| compound | symmetry | system | functional | work function φ [eV] |
|---|---|---|---|---|
| Mo₄S₁₀Ta | Cm | nanosheet, 2-layer stack | rVV10 | 5.94 |